Relaxed structures from a DFT study of the etch step *Pt + *OH + HCl(g) → *Pt-Cl + H2O(g) (HCl turning OH into H2O; once the site has reacted with 1 HCl) on Pt(111), with a quarter layer of O in fcc hollows (2×2)

They can include metastable forms and reference structures, such as a clean host or a free molecule. Learned potentials proposed many of the starting structures, and made any amorphous part.

A slab (ClHO4Pt64), relaxed in r2SCAN+rVV10 with the first 32 atoms held:
70
Lattice="11.1024 0 0 -5.5512 9.615 0 0 0 22.5" pbc="T T F"
Pt 0 1.603 6
Pt 2.776 1.603 6
Pt 5.551 1.603 6
Pt 8.327 1.603 6
Pt -1.388 4.006 6
Pt 1.388 4.006 6
Pt 4.163 4.006 6
Pt 6.939 4.006 6
Pt -2.776 6.41 6
Pt 0 6.41 6
Pt 2.776 6.41 6
Pt 5.551 6.41 6
Pt -4.163 8.814 6
Pt -1.388 8.814 6
Pt 1.388 8.814 6
Pt 4.163 8.814 6
Pt 1.388 0.801 8.266
Pt 4.163 0.801 8.266
Pt 6.939 0.801 8.266
Pt 9.715 0.801 8.266
Pt 0 3.205 8.266
Pt 2.776 3.205 8.266
Pt 5.551 3.205 8.266
Pt 8.327 3.205 8.266
Pt -1.388 5.609 8.266
Pt 1.388 5.609 8.266
Pt 4.163 5.609 8.266
Pt 6.939 5.609 8.266
Pt -2.776 8.012 8.266
Pt 0 8.012 8.266
Pt 2.776 8.012 8.266
Pt 5.551 8.012 8.266
Pt -0.002 0.002 10.497
Pt 5.531 0.004 10.502
Pt 4.148 2.409 10.537
Pt 9.694 2.384 10.491
Pt -0.012 4.806 10.487
Pt 2.764 4.787 10.502
Pt 5.529 4.797 10.523
Pt 8.297 4.8 10.489
Pt -4.153 7.199 10.494
Pt 1.364 7.211 10.479
Pt 4.2 7.233 10.542
Pt -2.773 9.61 10.503
Pt 2.769 9.611 10.502
Pt 1.371 2.401 10.649
Pt 6.918 2.393 10.616
Pt -1.382 7.195 10.661
Pt -1.458 3.967 12.703
Pt 2.731 6.42 12.686
Pt -4.197 8.785 12.739
Pt 1.359 8.784 12.748
Pt 0.001 1.579 12.847
Pt 4.085 4.01 12.837
Pt 5.454 6.438 12.833
Pt 2.684 1.592 12.862
Pt 5.563 1.602 12.871
Pt 8.231 1.602 12.868
Pt 1.289 3.949 12.851
Pt 6.897 3.927 12.863
Pt -2.762 6.424 12.852
Pt -0.046 6.376 12.901
Pt -1.403 8.726 12.874
Pt 4.118 8.718 12.855
O 4.125 0.77 14.007
O 9.668 0.766 14.002
O 6.897 5.597 13.977
O 0.717 5.172 14.465
H 1.534 5.513 14.869
Cl 3.911 4.224 15.122

A slab (ClHO4Pt64), relaxed in r2SCAN+rVV10 with the first 32 atoms held:
70
Lattice="11.1024 0 0 -5.5512 9.615 0 0 0 22.5" pbc="T T F"
Pt 0 1.603 6
Pt 2.776 1.603 6
Pt 5.551 1.603 6
Pt 8.327 1.603 6
Pt -1.388 4.006 6
Pt 1.388 4.006 6
Pt 4.163 4.006 6
Pt 6.939 4.006 6
Pt -2.776 6.41 6
Pt 0 6.41 6
Pt 2.776 6.41 6
Pt 5.551 6.41 6
Pt -4.163 8.814 6
Pt -1.388 8.814 6
Pt 1.388 8.814 6
Pt 4.163 8.814 6
Pt 1.388 0.801 8.266
Pt 4.163 0.801 8.266
Pt 6.939 0.801 8.266
Pt 9.715 0.801 8.266
Pt 0 3.205 8.266
Pt 2.776 3.205 8.266
Pt 5.551 3.205 8.266
Pt 8.327 3.205 8.266
Pt -1.388 5.609 8.266
Pt 1.388 5.609 8.266
Pt 4.163 5.609 8.266
Pt 6.939 5.609 8.266
Pt -2.776 8.012 8.266
Pt 0 8.012 8.266
Pt 2.776 8.012 8.266
Pt 5.551 8.012 8.266
Pt 0 0 10.508
Pt 2.776 0.017 10.495
Pt -1.376 2.391 10.502
Pt 4.182 2.403 10.518
Pt -2.772 4.808 10.494
Pt 0.018 4.794 10.475
Pt 2.801 4.793 10.525
Pt 5.561 4.792 10.519
Pt -1.43 7.235 10.542
Pt 1.408 7.203 10.476
Pt 6.925 7.203 10.496
Pt 0.002 9.611 10.494
Pt 2.793 9.611 10.502
Pt 6.962 2.391 10.612
Pt 1.399 2.415 10.659
Pt 4.159 7.196 10.659
Pt -1.34 4.005 12.737
Pt 0.003 6.408 12.689
Pt -4.138 8.799 12.737
Pt 1.414 8.773 12.737
Pt 2.753 1.587 12.848
Pt 4.246 3.958 12.817
Pt -2.672 6.43 12.85
Pt 5.553 6.438 12.848
Pt -1.353 8.715 12.849
Pt 0.073 1.626 12.871
Pt 5.657 1.578 12.852
Pt 8.323 1.605 12.867
Pt 7.013 3.926 12.852
Pt 1.424 3.98 12.876
Pt 2.817 6.392 12.877
Pt 4.18 8.738 12.87
O 4.201 0.76 13.979
O 9.752 0.78 14.021
O 6.993 5.595 13.979
O 1.856 5.338 14.412
H 2.589 4.914 14.927
Cl 4.355 3.895 15.148

A slab (ClHO4Pt64), relaxed in r2SCAN+rVV10 with the first 32 atoms held:
70
Lattice="11.1024 0 0 -5.5512 9.615 0 0 0 22.5" pbc="T T F"
Pt 0 1.603 6
Pt 2.776 1.603 6
Pt 5.551 1.603 6
Pt 8.327 1.603 6
Pt -1.388 4.006 6
Pt 1.388 4.006 6
Pt 4.163 4.006 6
Pt 6.939 4.006 6
Pt -2.776 6.41 6
Pt 0 6.41 6
Pt 2.776 6.41 6
Pt 5.551 6.41 6
Pt -4.163 8.814 6
Pt -1.388 8.814 6
Pt 1.388 8.814 6
Pt 4.163 8.814 6
Pt 1.388 0.801 8.266
Pt 4.163 0.801 8.266
Pt 6.939 0.801 8.266
Pt 9.715 0.801 8.266
Pt 0 3.205 8.266
Pt 2.776 3.205 8.266
Pt 5.551 3.205 8.266
Pt 8.327 3.205 8.266
Pt -1.388 5.609 8.266
Pt 1.388 5.609 8.266
Pt 4.163 5.609 8.266
Pt 6.939 5.609 8.266
Pt -2.776 8.012 8.266
Pt 0 8.012 8.266
Pt 2.776 8.012 8.266
Pt 5.551 8.012 8.266
Pt 5.54 0.032 10.486
Pt 8.338 0.032 10.486
Pt -1.388 2.42 10.493
Pt 4.164 2.42 10.493
Pt -2.777 4.827 10.498
Pt 0.018 4.825 10.527
Pt 2.757 4.825 10.527
Pt 5.553 4.827 10.498
Pt 1.388 7.23 10.495
Pt 6.939 7.206 10.507
Pt -2.77 9.608 10.487
Pt 5.546 9.608 10.487
Pt 1.388 2.384 10.568
Pt 6.939 2.435 10.614
Pt -1.37 7.213 10.653
Pt 4.146 7.213 10.653
Pt -1.371 4.067 12.73
Pt 4.146 4.067 12.73
Pt -4.163 8.825 12.735
Pt 1.388 8.928 12.686
Pt 0.047 1.641 12.788
Pt 2.729 1.642 12.788
Pt 1.388 4.014 12.841
Pt 5.597 1.704 12.868
Pt 8.28 1.704 12.867
Pt 6.939 4.009 12.866
Pt -2.71 6.473 12.874
Pt 0.004 6.521 12.898
Pt 2.772 6.521 12.897
Pt 5.486 6.473 12.874
Pt -1.399 8.81 12.851
Pt 4.175 8.809 12.851
O 4.162 0.857 13.99
O 9.715 0.857 13.989
O 6.939 5.662 14.013
O 1.388 6.588 14.456
H 1.389 5.717 14.923
Cl 1.389 3.708 15.154

A slab (ClHO4Pt64), relaxed in r2SCAN+rVV10 with the first 32 atoms held:
70
Lattice="11.1024 0 0 -5.5512 9.615 0 0 0 25" pbc="T T F"
Pt 0 1.603 6
Pt 2.776 1.603 6
Pt 5.551 1.603 6
Pt 8.327 1.603 6
Pt -1.388 4.006 6
Pt 1.388 4.006 6
Pt 4.163 4.006 6
Pt 6.939 4.006 6
Pt -2.776 6.41 6
Pt 0 6.41 6
Pt 2.776 6.41 6
Pt 5.551 6.41 6
Pt -4.163 8.814 6
Pt -1.388 8.814 6
Pt 1.388 8.814 6
Pt 4.163 8.814 6
Pt 1.388 0.801 8.266
Pt 4.163 0.801 8.266
Pt 6.939 0.801 8.266
Pt 9.715 0.801 8.266
Pt 0 3.205 8.266
Pt 2.776 3.205 8.266
Pt 5.551 3.205 8.266
Pt 8.327 3.205 8.266
Pt -1.388 5.609 8.266
Pt 1.388 5.609 8.266
Pt 4.163 5.609 8.266
Pt 6.939 5.609 8.266
Pt -2.776 8.012 8.266
Pt 0 8.012 8.266
Pt 2.776 8.012 8.266
Pt 5.551 8.012 8.266
Pt 0 0 10.507
Pt 2.776 0.016 10.495
Pt -1.377 2.392 10.501
Pt 4.182 2.403 10.517
Pt -2.772 4.809 10.493
Pt 0.017 4.795 10.475
Pt 2.801 4.793 10.524
Pt 5.561 4.792 10.517
Pt -1.43 7.235 10.542
Pt 1.407 7.202 10.476
Pt 6.925 7.202 10.495
Pt 0.001 9.611 10.494
Pt 2.792 9.611 10.501
Pt 6.961 2.391 10.611
Pt 1.399 2.415 10.658
Pt 4.159 7.196 10.658
Pt -1.341 4.005 12.736
Pt 0.003 6.408 12.69
Pt -4.138 8.799 12.736
Pt 1.413 8.773 12.736
Pt 2.753 1.587 12.847
Pt 7.012 3.927 12.849
Pt 4.245 3.959 12.815
Pt -2.673 6.43 12.849
Pt 5.553 6.437 12.847
Pt -1.353 8.714 12.848
Pt 0.074 1.626 12.869
Pt 5.655 1.578 12.85
Pt 8.321 1.606 12.867
Pt 1.424 3.98 12.875
Pt 2.817 6.392 12.875
Pt 4.18 8.738 12.869
O 4.202 0.759 13.979
O 9.752 0.78 14.017
O 6.993 5.595 13.979
O 1.857 5.338 14.412
H 2.59 4.914 14.927
Cl 4.355 3.891 15.147

A slab (Cl2H2O4Pt64), relaxed in r2SCAN+rVV10 with the first 32 atoms held:
72
Lattice="11.1024 0 0 -5.5512 9.615 0 0 0 25" pbc="T T F"
Pt 0 1.603 6
Pt 2.776 1.603 6
Pt 5.551 1.603 6
Pt 8.327 1.603 6
Pt -1.388 4.006 6
Pt 1.388 4.006 6
Pt 4.163 4.006 6
Pt 6.939 4.006 6
Pt -2.776 6.41 6
Pt 0 6.41 6
Pt 2.776 6.41 6
Pt 5.551 6.41 6
Pt -4.163 8.814 6
Pt -1.388 8.814 6
Pt 1.388 8.814 6
Pt 4.163 8.814 6
Pt 1.388 0.801 8.266
Pt 4.163 0.801 8.266
Pt 6.939 0.801 8.266
Pt 9.715 0.801 8.266
Pt 0 3.205 8.266
Pt 2.776 3.205 8.266
Pt 5.551 3.205 8.266
Pt 8.327 3.205 8.266
Pt -1.388 5.609 8.266
Pt 1.388 5.609 8.266
Pt 4.163 5.609 8.266
Pt 6.939 5.609 8.266
Pt -2.776 8.012 8.266
Pt 0 8.012 8.266
Pt 2.776 8.012 8.266
Pt 5.551 8.012 8.266
Pt 2.79 0 10.493
Pt 5.547 0.028 10.487
Pt 8.338 0.025 10.487
Pt 11.098 0.003 10.497
Pt -1.386 2.423 10.51
Pt 1.39 2.361 10.544
Pt 4.161 2.432 10.52
Pt -2.78 4.823 10.501
Pt -0.019 4.825 10.493
Pt 2.79 4.83 10.5
Pt 5.538 4.823 10.526
Pt -4.159 7.214 10.496
Pt 1.39 7.22 10.483
Pt 6.935 2.424 10.611
Pt -1.366 7.225 10.657
Pt 4.161 7.228 10.662
Pt 1.374 4.046 12.684
Pt -4.156 8.86 12.74
Pt 1.392 8.895 12.703
Pt 2.71 1.677 12.836
Pt 8.274 1.678 12.849
Pt 6.934 3.997 12.83
Pt -1.375 4.057 12.801
Pt 4.127 4.078 12.838
Pt -2.708 6.485 12.842
Pt -1.393 8.81 12.85
Pt 0.069 1.692 12.851
Pt 5.592 1.675 12.857
Pt 0.017 6.491 12.887
Pt 2.776 6.525 12.86
Pt 5.521 6.494 12.867
Pt 4.189 8.826 12.851
O 4.155 0.847 13.989
O 9.721 0.869 13.993
O 6.978 5.641 14.021
O 1.426 6.415 14.471
H 1.528 5.53 14.865
Cl 3.905 4.121 15.133
H -2.74 4.83 15.376
Cl -1.648 4.139 15.505

A slab (Cl2H2O4Pt64), relaxed in r2SCAN+rVV10 with the first 32 atoms held:
72
Lattice="11.1024 0 0 -5.5512 9.615 0 0 0 25" pbc="T T F"
Pt 0 1.603 6
Pt 2.776 1.603 6
Pt 5.551 1.603 6
Pt 8.327 1.603 6
Pt -1.388 4.006 6
Pt 1.388 4.006 6
Pt 4.163 4.006 6
Pt 6.939 4.006 6
Pt -2.776 6.41 6
Pt 0 6.41 6
Pt 2.776 6.41 6
Pt 5.551 6.41 6
Pt -4.163 8.814 6
Pt -1.388 8.814 6
Pt 1.388 8.814 6
Pt 4.163 8.814 6
Pt 1.388 0.801 8.266
Pt 4.163 0.801 8.266
Pt 6.939 0.801 8.266
Pt 9.715 0.801 8.266
Pt 0 3.205 8.266
Pt 2.776 3.205 8.266
Pt 5.551 3.205 8.266
Pt 8.327 3.205 8.266
Pt -1.388 5.609 8.266
Pt 1.388 5.609 8.266
Pt 4.163 5.609 8.266
Pt 6.939 5.609 8.266
Pt -2.776 8.012 8.266
Pt 0 8.012 8.266
Pt 2.776 8.012 8.266
Pt 5.551 8.012 8.266
Pt 2.782 0.007 10.493
Pt 5.547 0.003 10.485
Pt 11.097 0.007 10.496
Pt -1.386 2.4 10.497
Pt 4.158 2.418 10.516
Pt 0.001 4.822 10.504
Pt 5.545 4.801 10.524
Pt 8.319 4.807 10.491
Pt 1.382 7.184 10.541
Pt 6.937 7.212 10.485
Pt 2.772 9.614 10.494
Pt 1.386 2.374 10.568
Pt 6.94 2.401 10.603
Pt 2.795 4.82 10.551
Pt -1.403 7.223 10.594
Pt 4.178 7.227 10.6
Pt -1.381 3.997 12.739
Pt -4.169 8.835 12.734
Pt 1.383 8.814 12.733
Pt 2.699 1.644 12.849
Pt 5.604 1.613 12.839
Pt 6.957 3.946 12.85
Pt 1.366 4.027 12.78
Pt 4.155 3.999 12.85
Pt -2.732 6.449 12.802
Pt 5.51 6.46 12.817
Pt -1.398 8.751 12.809
Pt 4.17 8.768 12.815
Pt 8.278 1.629 12.855
Pt 0.064 1.661 12.866
Pt 0.002 6.383 12.902
Pt 2.741 6.413 12.877
O 4.157 0.788 13.963
O 9.718 0.805 13.985
O 6.947 5.614 13.968
O 2.804 6.512 15.019
Cl 4.229 3.884 15.174
Cl -0.189 6.27 15.212
H 3.262 5.677 15.29
H 1.863 6.429 15.308

A slab (Cl2O3Pt64), relaxed in r2SCAN+rVV10 with the first 32 atoms held:
69
Lattice="11.1024 0 0 -5.5512 9.615 0 0 0 25" pbc="T T F"
Pt 0 1.603 6
Pt 2.776 1.603 6
Pt 5.551 1.603 6
Pt 8.327 1.603 6
Pt -1.388 4.006 6
Pt 1.388 4.006 6
Pt 4.163 4.006 6
Pt 6.939 4.006 6
Pt -2.776 6.41 6
Pt 0 6.41 6
Pt 2.776 6.41 6
Pt 5.551 6.41 6
Pt -4.163 8.814 6
Pt -1.388 8.814 6
Pt 1.388 8.814 6
Pt 4.163 8.814 6
Pt 1.388 0.801 8.266
Pt 4.163 0.801 8.266
Pt 6.939 0.801 8.266
Pt 9.715 0.801 8.266
Pt 0 3.205 8.266
Pt 2.776 3.205 8.266
Pt 5.551 3.205 8.266
Pt 8.327 3.205 8.266
Pt -1.388 5.609 8.266
Pt 1.388 5.609 8.266
Pt 4.163 5.609 8.266
Pt 6.939 5.609 8.266
Pt -2.776 8.012 8.266
Pt 0 8.012 8.266
Pt 2.776 8.012 8.266
Pt 5.551 8.012 8.266
Pt 2.783 0.004 10.502
Pt 5.548 0.006 10.501
Pt 8.33 0.005 10.501
Pt 11.095 0.004 10.502
Pt -1.39 2.416 10.526
Pt 4.165 2.417 10.526
Pt -2.769 4.805 10.522
Pt -0.008 4.809 10.502
Pt 2.783 4.809 10.501
Pt 5.544 4.804 10.522
Pt 1.388 7.211 10.479
Pt 6.939 7.202 10.497
Pt 1.388 2.37 10.576
Pt 6.939 2.404 10.604
Pt -1.417 7.232 10.577
Pt 4.192 7.232 10.577
Pt -4.163 8.817 12.741
Pt 0.066 1.636 12.841
Pt 2.709 1.637 12.841
Pt -1.36 4.027 12.832
Pt 4.135 4.027 12.832
Pt 6.939 3.956 12.848
Pt 1.388 4.065 12.767
Pt 0.049 6.418 12.791
Pt 2.727 6.418 12.791
Pt -2.706 6.461 12.84
Pt 5.482 6.461 12.839
Pt 1.388 8.795 12.758
Pt 5.609 1.623 12.855
Pt 8.269 1.623 12.855
Pt -1.375 8.735 12.854
Pt 4.15 8.735 12.854
O 4.16 0.794 13.97
O 9.717 0.794 13.969
O 6.939 5.63 13.956
Cl -1.206 4.11 15.11
Cl 3.979 4.111 15.109

A slab (Cl2O3Pt64), relaxed in r2SCAN+rVV10 with the first 32 atoms held:
69
Lattice="11.1024 0 0 -5.5512 9.615 0 0 0 25" pbc="T T F"
Pt 0 1.603 6
Pt 2.776 1.603 6
Pt 5.551 1.603 6
Pt 8.327 1.603 6
Pt -1.388 4.006 6
Pt 1.388 4.006 6
Pt 4.163 4.006 6
Pt 6.939 4.006 6
Pt -2.776 6.41 6
Pt 0 6.41 6
Pt 2.776 6.41 6
Pt 5.551 6.41 6
Pt -4.163 8.814 6
Pt -1.388 8.814 6
Pt 1.388 8.814 6
Pt 4.163 8.814 6
Pt 1.388 0.801 8.266
Pt 4.163 0.801 8.266
Pt 6.939 0.801 8.266
Pt 9.715 0.801 8.266
Pt 0 3.205 8.266
Pt 2.776 3.205 8.266
Pt 5.551 3.205 8.266
Pt 8.327 3.205 8.266
Pt -1.388 5.609 8.266
Pt 1.388 5.609 8.266
Pt 4.163 5.609 8.266
Pt 6.939 5.609 8.266
Pt -2.776 8.012 8.266
Pt 0 8.012 8.266
Pt 2.776 8.012 8.266
Pt 5.551 8.012 8.266
Pt 2.779 0.01 10.499
Pt 5.55 0.017 10.499
Pt 8.331 0.013 10.501
Pt 4.166 2.423 10.529
Pt 9.706 2.412 10.503
Pt -2.752 4.802 10.546
Pt 0.001 4.816 10.486
Pt 5.535 4.811 10.523
Pt 1.396 7.222 10.476
Pt 6.938 7.194 10.5
Pt 5.545 9.614 10.489
Pt 1.388 2.377 10.581
Pt 6.933 2.419 10.609
Pt 2.751 4.788 10.566
Pt -1.425 7.245 10.568
Pt 4.19 7.225 10.576
Pt -4.166 8.817 12.74
Pt 0.046 1.603 12.77
Pt 2.706 1.642 12.826
Pt -1.416 4.082 12.791
Pt 1.413 4.123 12.83
Pt 0.039 6.475 12.755
Pt 2.737 6.466 12.811
Pt 5.482 6.478 12.849
Pt 1.388 8.832 12.761
Pt 5.604 1.642 12.863
Pt 8.267 1.651 12.86
Pt 4.147 4.044 12.862
Pt 6.926 3.974 12.865
Pt -2.705 6.502 12.872
Pt 4.139 8.743 12.857
Pt -1.374 8.766 12.853
O 4.15 0.82 13.976
O 9.71 0.808 13.966
O 6.939 5.65 13.97
Cl -0.033 3.966 14.778
Cl 4.126 4.081 15.144

A slab (Cl2O3Pt64), relaxed in r2SCAN+rVV10 with the first 32 atoms held:
69
Lattice="11.1024 0 0 -5.5512 9.615 0 0 0 25" pbc="T T F"
Pt 0 1.603 6
Pt 2.776 1.603 6
Pt 5.551 1.603 6
Pt 8.327 1.603 6
Pt -1.388 4.006 6
Pt 1.388 4.006 6
Pt 4.163 4.006 6
Pt 6.939 4.006 6
Pt -2.776 6.41 6
Pt 0 6.41 6
Pt 2.776 6.41 6
Pt 5.551 6.41 6
Pt -4.163 8.814 6
Pt -1.388 8.814 6
Pt 1.388 8.814 6
Pt 4.163 8.814 6
Pt 1.388 0.801 8.266
Pt 4.163 0.801 8.266
Pt 6.939 0.801 8.266
Pt 9.715 0.801 8.266
Pt 0 3.205 8.266
Pt 2.776 3.205 8.266
Pt 5.551 3.205 8.266
Pt 8.327 3.205 8.266
Pt -1.388 5.609 8.266
Pt 1.388 5.609 8.266
Pt 4.163 5.609 8.266
Pt 6.939 5.609 8.266
Pt -2.776 8.012 8.266
Pt 0 8.012 8.266
Pt 2.776 8.012 8.266
Pt 5.551 8.012 8.266
Pt 2.78 0 10.497
Pt 5.546 0.009 10.497
Pt 8.328 0.004 10.501
Pt 11.093 0.005 10.508
Pt 4.16 2.414 10.527
Pt 9.713 2.402 10.502
Pt -0.005 4.823 10.501
Pt 2.779 4.806 10.502
Pt 5.541 4.805 10.527
Pt 8.317 4.809 10.497
Pt -4.161 7.207 10.497
Pt 1.372 7.208 10.5
Pt 1.384 2.371 10.572
Pt 6.937 2.406 10.607
Pt -1.398 7.218 10.618
Pt 4.191 7.232 10.572
Pt -1.382 4.007 12.743
Pt -4.182 8.825 12.74
Pt 1.391 8.809 12.743
Pt 2.697 1.642 12.848
Pt 1.364 4.041 12.771
Pt 4.131 4.025 12.829
Pt -2.729 6.449 12.826
Pt 2.734 6.415 12.771
Pt 5.478 6.46 12.849
Pt -1.397 8.755 12.826
Pt 5.601 1.625 12.86
Pt 8.269 1.636 12.86
Pt 0.057 1.655 12.861
Pt 6.945 3.952 12.859
Pt 0.02 6.399 12.9
Pt 4.148 8.739 12.861
O 4.15 0.796 13.971
O 9.711 0.804 13.979
O 6.937 5.622 13.971
Cl 3.976 4.114 15.105
Cl 0.283 6.249 15.154

A slab (Cl2O3Pt64), relaxed in r2SCAN+rVV10 with the first 32 atoms held:
69
Lattice="11.1024 0 0 -5.5512 9.615 0 0 0 25" pbc="T T F"
Pt 0 1.602 6
Pt 2.776 1.602 6
Pt 5.551 1.602 6
Pt 8.327 1.602 6
Pt -1.388 4.006 6
Pt 1.388 4.006 6
Pt 4.163 4.006 6
Pt 6.939 4.006 6
Pt -2.776 6.41 6
Pt 0 6.41 6
Pt 2.776 6.41 6
Pt 5.551 6.41 6
Pt -4.163 8.814 6
Pt -1.388 8.814 6
Pt 1.388 8.814 6
Pt 4.163 8.814 6
Pt 1.388 0.801 8.266
Pt 4.163 0.801 8.266
Pt 6.939 0.801 8.266
Pt 9.715 0.801 8.266
Pt 0 3.205 8.266
Pt 2.776 3.205 8.266
Pt 5.551 3.205 8.266
Pt 8.327 3.205 8.266
Pt -1.388 5.609 8.266
Pt 1.388 5.609 8.266
Pt 4.163 5.609 8.266
Pt 6.939 5.609 8.266
Pt -2.776 8.012 8.266
Pt 0 8.012 8.266
Pt 2.776 8.012 8.266
Pt 5.551 8.012 8.266
Pt 2.779 0.003 10.494
Pt 5.543 0.006 10.49
Pt 8.332 0.005 10.496
Pt 11.099 0.002 10.498
Pt 4.164 2.41 10.519
Pt 9.713 2.397 10.496
Pt 0.006 4.81 10.483
Pt 2.789 4.799 10.519
Pt 5.547 4.803 10.519
Pt 8.318 4.812 10.491
Pt 1.389 7.204 10.484
Pt 6.937 7.207 10.494
Pt 1.384 2.388 10.617
Pt 6.943 2.402 10.613
Pt -1.396 7.216 10.617
Pt 4.174 7.221 10.618
Pt -1.391 4.004 12.722
Pt -4.168 8.817 12.741
Pt 1.389 8.817 12.722
Pt 1.369 3.959 12.797
Pt 4.17 4.003 12.823
Pt -2.737 6.445 12.85
Pt -0.054 6.441 12.806
Pt 2.808 6.449 12.799
Pt -1.398 8.763 12.848
Pt 0.042 1.623 12.859
Pt 2.72 1.613 12.853
Pt 5.61 1.614 12.852
Pt 8.279 1.63 12.865
Pt 6.959 3.949 12.852
Pt 5.516 6.453 12.853
Pt 4.167 8.768 12.859
O 4.165 0.792 13.992
O 9.712 0.804 14.011
O 6.948 5.61 13.992
Cl 1.315 5.655 14.631
Cl 4.24 3.968 15.116

A slab (Cl2O3Pt64), relaxed in r2SCAN+rVV10 with the first 32 atoms held:
69
Lattice="11.1024 0 0 -5.5512 9.615 0 0 0 25" pbc="T T F"
Pt 0 1.603 6
Pt 2.776 1.603 6
Pt 5.551 1.603 6
Pt 8.327 1.603 6
Pt -1.388 4.006 6
Pt 1.388 4.006 6
Pt 4.163 4.006 6
Pt 6.939 4.006 6
Pt -2.776 6.41 6
Pt 0 6.41 6
Pt 2.776 6.41 6
Pt 5.551 6.41 6
Pt -4.163 8.814 6
Pt -1.388 8.814 6
Pt 1.388 8.814 6
Pt 4.163 8.814 6
Pt 1.388 0.801 8.266
Pt 4.163 0.801 8.266
Pt 6.939 0.801 8.266
Pt 9.715 0.801 8.266
Pt 0 3.205 8.266
Pt 2.776 3.205 8.266
Pt 5.551 3.205 8.266
Pt 8.327 3.205 8.266
Pt -1.388 5.609 8.266
Pt 1.388 5.609 8.266
Pt 4.163 5.609 8.266
Pt 6.939 5.609 8.266
Pt -2.776 8.012 8.266
Pt 0 8.012 8.266
Pt 2.776 8.012 8.266
Pt 5.551 8.012 8.266
Pt 2.781 0.003 10.501
Pt 8.343 0.003 10.497
Pt -1.381 2.405 10.527
Pt 4.174 2.391 10.494
Pt -2.762 4.801 10.521
Pt -0.003 4.786 10.516
Pt 2.775 4.808 10.49
Pt 5.569 4.805 10.49
Pt 1.402 7.207 10.48
Pt 6.937 7.203 10.495
Pt -5.549 9.614 10.5
Pt 0.002 9.613 10.501
Pt 1.399 2.397 10.639
Pt 6.947 2.395 10.613
Pt -1.414 7.229 10.565
Pt 4.168 7.207 10.633
Pt 4.198 3.985 12.712
Pt 0.031 6.416 12.729
Pt -4.131 8.796 12.743
Pt 1.404 8.795 12.741
Pt -1.353 4.004 12.834
Pt -2.69 6.441 12.849
Pt 5.533 6.438 12.841
Pt 0.076 1.601 12.857
Pt 2.754 1.595 12.851
Pt 5.623 1.613 12.865
Pt 8.29 1.603 12.86
Pt 6.95 3.936 12.852
Pt 1.438 3.965 12.851
Pt 2.825 6.411 12.856
Pt -1.352 8.725 12.864
Pt 4.183 8.744 12.856
O 4.192 0.777 14.001
O 9.733 0.779 13.998
O 6.96 5.603 13.976
Cl 1.904 5.345 14.784
Cl -1.398 4.01 15.121

A slab (Cl2O3Pt64), relaxed in r2SCAN+rVV10 with the first 32 atoms held:
69
Lattice="11.1024 0 0 -5.5512 9.615 0 0 0 25" pbc="T T F"
Pt 0 1.603 6
Pt 2.776 1.603 6
Pt 5.551 1.603 6
Pt 8.327 1.603 6
Pt -1.388 4.006 6
Pt 1.388 4.006 6
Pt 4.163 4.006 6
Pt 6.939 4.006 6
Pt -2.776 6.41 6
Pt 0 6.41 6
Pt 2.776 6.41 6
Pt 5.551 6.41 6
Pt -4.163 8.814 6
Pt -1.388 8.814 6
Pt 1.388 8.814 6
Pt 4.163 8.814 6
Pt 1.388 0.801 8.266
Pt 4.163 0.801 8.266
Pt 6.939 0.801 8.266
Pt 9.715 0.801 8.266
Pt 0 3.205 8.266
Pt 2.776 3.205 8.266
Pt 5.551 3.205 8.266
Pt 8.327 3.205 8.266
Pt -1.388 5.609 8.266
Pt 1.388 5.609 8.266
Pt 4.163 5.609 8.266
Pt 6.939 5.609 8.266
Pt -2.776 8.012 8.266
Pt 0 8.012 8.266
Pt 2.776 8.012 8.266
Pt 5.551 8.012 8.266
Pt 2.778 0.003 10.495
Pt 5.543 0.006 10.492
Pt 8.332 0.006 10.497
Pt 11.099 0.002 10.5
Pt 4.165 2.41 10.521
Pt 9.712 2.397 10.497
Pt 0.006 4.81 10.484
Pt 2.79 4.8 10.518
Pt 5.547 4.804 10.521
Pt 8.317 4.812 10.492
Pt 1.388 7.205 10.484
Pt 6.937 7.208 10.495
Pt 1.384 2.389 10.618
Pt 6.943 2.402 10.615
Pt -1.397 7.216 10.617
Pt 4.175 7.222 10.618
Pt -1.391 4.003 12.724
Pt -4.169 8.817 12.743
Pt 1.389 8.818 12.724
Pt 1.369 3.96 12.798
Pt 4.169 4.003 12.825
Pt -0.055 6.442 12.807
Pt 2.807 6.45 12.798
Pt 0.04 1.623 12.862
Pt 2.718 1.613 12.854
Pt 5.611 1.614 12.856
Pt 8.28 1.629 12.867
Pt 6.959 3.948 12.856
Pt -2.738 6.445 12.851
Pt 5.514 6.455 12.854
Pt -1.399 8.763 12.85
Pt 4.166 8.769 12.862
O 4.164 0.793 13.993
O 9.711 0.804 14.016
O 6.946 5.611 13.993
Cl 1.308 5.657 14.635
Cl 4.232 3.96 15.117
